Calculated properties

According to RPBE//rev-vdW-DF2, the reaction Ti(Cp)* + H* → Ti* + CpH* on Al-terminated Al3Ti(110) (remark: this method puts whole depositions too far uphill) has a reaction energy relative to isolated adsorbed species, without coadsorbate interactions of 2.18 eV. At the r²SCAN+rVV10 level, PH$_{3}$ precursor or reactant on an unpassivated β-Si$_{3}$N$_{4}$(0001) surface (intact molecule, surface coverage 0.67 nm^-2) (remark: the surface is metastable, as it has a lower form; at best metastable, as a reacted form is lower in r2SCAN+rVV10) shows a Bader charge on the adsorbate (net, positive for electron loss) of 0.07 e and an adsorption-induced vacuum level shift of -0.68 eV. According to r²SCAN+rVV10//rev-vdW-DF2, the reaction Ni(dmap)2(g) + 2 SiH2I2(g) → NiSi2(s) + 2 CH3N(CH3)CH2C(CH3)O(g) + H2(g) + 4 HI(g) (dmap: 1-dimethylamino-2-propoxide) (remark: this method missed its lab check, putting depositions too far uphill) has a reaction energy (electronic) of 2.77 eV, a Gibbs reaction energy at 200 °C, all gases at 1 bar each of -0.70 eV, a Gibbs reaction energy at 300 °C, all gases at 1 bar each of -1.32 eV and a Gibbs reaction energy at 400 °C, all gases at 1 bar each of -1.94 eV. According to r²SCAN + harmonic transition-state theory, near-interfacial V_O in model 2 of an amorphous SiO$_{2}$/InGaZnO$_{4}$ bilayer, both layers amorphous (5.4 Å into the amorphous SiO2 from interface 1, total charge 0, reaction: Si-Si + H2 → Si-H + H-Si) (remark: one path at one site in one model; may include a change elsewhere in the stack; only H's modes are counted; no tunnelling; not checked against measurements) has a deuterium kinetic isotope effect (k$_{H}$/k$_{D}$) on the forward rate constant at 125 °C of 1.8, a deuterium kinetic isotope effect (k$_{H}$/k$_{D}$) on the forward rate constant at 400 °C of 1.9, a reverse-rate isotope ratio, H over D, at T = 125 °C of 2.8 and a reverse-rate isotope ratio, H over D, at T = 400 °C of 2.0. At the PBE0-D3(BJ)//ωB97X-D3(BJ) level, the electron-attachment-induced cleavage of vapor-phase C$_{5}$F$_{10}$O into neutral (CF$_{3}$)$_{2}$CFC(O)CF$_{2}$ and the atomic fluorine anion (parent molecule: perfluoro(3-methyl-2-butanone)) (remark: not checked against measurements) shows a thermochemical onset at 0 K of 1.32 eV. According to r²SCAN on HSE06 geometries, a nitrogen dopant on an oxygen site (N$_\text{O}$) in theta-alumina (charge +2, spin 1/2, on the O site with 3 Al at a mean 1.83 Å, about C1 symmetry, nucleus: O with 4 Al at 1.81 to 2.10 Å, 3.01 Å from the atom with the most spin) has a C$_{Q}$(¹⁷O) of -1.08 MHz and a N↑ − N↓ in the atom's Voronoi cell of 0.013 electrons. At the ωB97M-V//ωB97X-D3(BJ) level, the gas-phase dissociation PO(OMe) → PO + OCH3 (remark: not checked against measurements) shows a dissociation energy at 0 K of 4.32 eV. According to transition-state theory on rev-vdW-DF2//r²SCAN+rVV10, the reaction SiMe3(NMe2) → SiMe3* + NMe2* (SiMe3(NMe2) = (dimethylamino)trimethylsilane) on bare TiC(100) surface (surface cell area 1.21 nm², p = 10 Pa) (remark: this method missed its lab check on sticking probabilities) has an E$_{a}$(from adsorbed state, 250 °C) in the Arrhenius rate law of 1.39 eV, a log10 of the first-order rate constant for reaction of the adsorbed species, in s⁻¹, at 250 °C of -2.6, a log10 of the back-reaction rate constant in s⁻¹ at 250 °C of -1.4 and a log10 of the site-normalized forward reaction rate in s⁻¹ at 250 °C, treating the reaction as irreversible of -9.2. According to DFT-r2SCAN, vanadium (V, which isn't a vacancy) on Ga's site in InGaZnO4 in P2/m (with its cations ordered, net spin 0 μB at charge +2 and 1 μB at charge +1) (remark: from an extrapolated curve; such barriers missed their lab check, and real ones can be far lower) has a classical activation energy for electron capture at charge +2, from the CC diagram of 0.02 eV, a Marcus barrier for electron capture in charge state +2 of 0.02 eV and a nonradiative hole capture barrier in the Marcus approximation, charge state +1 before capture of 0.00 eV. At the HSE06 on r²SCAN geometries level, an O atom (bonded to 2 In and 2 Zn at 1.97 to 2.33 Å) in amorphous In-Ga-Zn-O (In:Ga:Zn = 5:1:6) (quenched structure 2, no defects) (remark: such values missed their lab check; a learned potential made the glass; the sign means little, as η is near 1) shows a C_Q(¹⁷O) of 2.29 MHz. At the DFT-r2SCAN level, the complex formed by carbon on the silicon site and a hydrogen interstitial defect (C$_\text{Si}$–H$_\text{i}$) in 4H-silicon carbide in P6$_{3}$mc, no. 186 (4H polytype, charge +1, Cs symmetry, local vibrational mode: the 3rd highest of 6) (remark: may lie within the host's longitudinal optical band) shows a H→D isotope shift of the defect's harmonic vibrational frequency of -6.9 cm⁻¹, a H/D wavenumber ratio in the harmonic approximation on deuteration of the defect of 1.007 and a ¹²C→¹³C isotope shift of the harmonic frequency for the defect's C atom of -14.8 cm⁻¹. According to rev-vdW-DF2, the band of the scissor of NH2 bonded to Al and Hf (one mode per cell) at the reacting site after the step N-H* + Hf(NEtMe)4 → N-Hf(NEtMe)3* + HNEtMe on (10$\bar{1}$0) surface of AlN with one NH$_{2}$ group bonded to each outermost aluminum and one hydrogen atom to each outermost nitrogen (slab model with a cell area of 0.9 nm²) (remark: the product may have lower forms) has a vibrational frequency in the harmonic approximation of 1540 cm⁻¹. At the DFT-r2SCAN level, an In atom (neighbours O at 2.07, 2.08 and 2.12 Å; H at 1.76 Å; nearest metal Ga at 3.28 Å; 1.76 Å from the defect) at an O vacancy holding two H (charge +2; as one H on metal and a hydroxyl; the missing O was bonded to 2 In and 1 Ga; nearest metals In at 2.1 Å, In at 2.4 Å, Ga at 2.4 Å, Ga at 3.2 Å and Zn at 3.5 Å) in amorphous In-Ga-Zn oxide (In:Ga:Zn = 3:1:2) (remark: such values missed their lab check, which had only other elements; a learned potential made the glass) shows a ¹¹⁵In quadrupolar coupling constant C_Q of -159 MHz and a η (EFG) of 0.87. At the r²SCAN+rVV10 level, a freestanding (010)-oriented antipolar Pbca HfO$_{2}$ thin film with a thickness of 6 cation layers (indexing cell: 10.0 × 5.2 × 5.0 Å, adsorbates: none) (remark: not checked against measurements) shows a surface energy σ (mean of both faces) of 2.23 J/m^2, an E − E(bulk monoclinic P21/c) of 606.9 meV per cation, a parent bulk phase energy with the monoclinic (P21/c) bulk set to zero of 24.0 meV per cation and a vacuum-level difference ΔE$_{vac}$ between the two sides (absolute value) of 0.00 eV. According to HSE06 (relaxed in HSE06), the F-for-O substitution in amorphous In-Zn oxide with 2 In to every 1 Zn (site average) (remark: a learned potential made the glass; not checked against measurements) has an O vacancy filling energy relative to ½F$_{2}$ (q = +2 empty, q = +1 filled, E$_{F}$ at the CBM, negative if exothermic) of -3.80 eV. At the scalar-relativistic r²SCAN level, a single gas-phase pair of neutral He and Ti atoms (μ < 0 if Ti is δ−, lowest-energy electronic solution found) shows a permanent dipole moment (PDM) at R = 2 Å of -1.00 D, a permanent dipole moment (PDM) at R = 2.2 Å of -0.90 D and a permanent dipole moment (PDM) at R = 2.4 Å of -0.75 D. According to RPBE//rev-vdW-DF2, the PF$_{3}$/Rh(211) adsorption system (remark: the same calculation in rev-vdW-DF2 missed its lab check on binding energies) has a harmonic Gibbs free energy of adsorption at 10 Pa and 200 °C of -0.10 eV, a harmonic Gibbs free energy of adsorption at 10 Pa and 300 °C of 0.14 eV and a harmonic Gibbs free energy of adsorption at 10 Pa and 400 °C of 0.39 eV. At the PBEsol on r²SCAN+rVV10 geometries level, perovskite CaTiO3 with 6 Sn for Ti in 8 formula units (one quasi-random cell, stress-free, space group P21, pseudocubic axes a ≤ b ≤ c) (remark: not checked against measurements) shows an average calcium Born charge along a of 2.38 e, an average Born effective charge of Ca along the b axis of 2.49 e, an average c-axis Born charge of calcium of 2.44 e, an average tin Born charge along a of 4.18 e, an average Born effective charge of Sn along the b axis of 4.47 e and an average c-axis Born charge of tin of 4.47 e. According to DFT-r2SCAN, an O atom (bonded to 2 In and 2 Zn; to 2 In and 1 Zn without the defect; 2.94 Å from the defect) at an O vacancy holding two H (charge +2; as one H on metal and a hydroxyl; the missing O was bonded to 1 In, 1 Ga and 2 Zn; nearest metals Zn at 1.8 Å, Zn at 2.0 Å, Ga at 2.2 Å, In at 2.9 Å and Zn at 3.3 Å) in amorphous In-Ga-Zn oxide (In:Ga:Zn = 2:1:2) (remark: not checked against measurements; a learned potential made the glass; without the cell's charged background, about 0.2 eV higher per unit of positive charge; with the core hole its sign may differ) has an initial-state O 1s core-level binding energy shift relative to the O average in the defect-free film of 0.29 eV and an initial-state ΔBE(O 1s) vs. the same atom without the defect of 0.29 eV. At the transition-state theory on rev-vdW-DF2//r²SCAN+rVV10 (no better than guessing on published processes) level, the initial uptake of dicarbonyl(cyclopentadienyl)(ethyl)ruthenium with no inhibitor on clean Ru(0001) surface versus an a-HfO$_{2}$ surface with 6.7 OH groups per nm² (precursor partial pressure 10 Pa) (remark: this method missed its lab check on sticking probabilities; first steps on ideal surfaces, not a film's selectivity; one patch of a glass that a learned potential made; this approach missed its lab check on selectivity; uptake on HfO2 may be too high; uptake on Ru(0001) may be too high) shows a log10(R_Ru(0001)/R_HfO$_{2}$) for uptake at 150 °C of 12.1, a log10(R_Ru(0001)/R_HfO$_{2}$) for uptake at 250 °C of 10.9 and a log10(R_Ru(0001)/R_HfO$_{2}$) for uptake at 350 °C of 10.1. According to r²SCAN+rVV10, BuSH adsorbed on a free monolayer of MoS2 (intact molecule, surface coverage 0.72 nm^-2) has a shortest adsorbate-surface H(ads)···S(surf) contact (non-bonded) of 2.86 angstrom. According to DFT-PBEsol, the (11-23) twin boundary in WC-type TaN (remark: not checked against measurements) has an interfacial work of separation of 4.08 J/m^2. According to r²SCAN+rVV10, the etch step (*Si)SiF3 + HF(g) → *SiH + SiF4(g) (HF breaking the last Si-Si back bond; once the site has reacted with 2 HF) on hydrogen-passivated Si$_{0.5}$Ge$_{0.5}$(100)-2×1 surface with a single H bonded to every dimer atom (Si–F = 1.58/1.59/1.59 Å and Si–Si = 2.33 Å at the reacting Si before scission of its 2.33 Å bond, 1.22 nm² supercell) (remark: not checked against measurements; one random arrangement of the alloy) has an energy change on adsorption of the intact reactant (negative if bound) of -0.28 eV. At the r²SCAN+rVV10 level, a surface Ru atom (bonded to 9 Ru, and to In of the adsorbate; level with the adsorbate-free surface's top heavy atom; one of 3 alike) beside reacted InCl3 (split into ClIn (on Ru) and 2 × Cl (on Ru)) on clean (0001) surface of ruthenium (adsorbed at an areal density of 0.99/nm²) (remark: other products may be lower) shows a lower end of the Ru–Ru bond-length range of 2.56 angstrom, a longest Ru-Ru bond distance of 2.77 angstrom and a surface–adsorbate Ru–In bond length of 2.71 angstrom.